Simulation summary

Ti3ReNiCu3 (space group P4mm) / r²SCAN / mass per unit volume: 8.94 g/cm³ / energy relative to the most stable decomposition products: 1 meV/atom / cohesive energy (E_coh): 5.03 eV atom⁻¹ / density of states at the Fermi level: 0.40 per eV per atom